Computed values

Compound & System & Theory & Remark & Transition level above valence band of InP (+1/0) [eV] \\
\hline
P vacancy near the interface of Al$_2$O$_3$ on InP(001) with In surface termination & distance into InP from interface 1 of 2.0 Å, interface 1 being the upper (001) face of InP with cation termination, against Al$_2$O$_3$, neighbours 4 In & r2SCAN & one site in one model; includes a wider rearrangement of the stack; a charge may be bound only by the small cell; the same calculation in HSE06 missed its lab check & 0.88 \\